DFT results

orthorhombic ZrO₂ (No. 29), As_O, site 4a, local environment Zr: 3, O: 1, mean bond length at the site 2.23 Å by DFT-HSE06 -> distance from the As atom to its nearest neighbour, O (charge +5) 1.79 Å, displacement of the As atom from the lattice site (charge +5) 1.60 Å, distance from the As atom to its nearest neighbour, O (charge +3) 1.84 Å, displacement of the As atom from the lattice site (charge +3) 1.23 Å, distance from the As atom to its nearest neighbour, O (charge +1) 1.90 Å, displacement of the As atom from the lattice site (charge +1) 0.74 Å
B-Ta₂O₅, As_Ta by DFT-HSE06 -> distance from the As atom to its nearest neighbour, O (charge -2) 1.77 Å, displacement of the As atom from the lattice site (charge -2) 0.25 Å